Calculated properties

crystal; case; functional; H-N bond distance at the defect site [Å]; H···N distance from the defect H atom to the nearest acceptor it points toward [Å]
hexagonal boron nitride; beryllium–hydrogen complex (Be_B–H_i), defect charge 0, Cs point symmetry, lattice constants taken from experiment; RPBE; 1.033; 2.35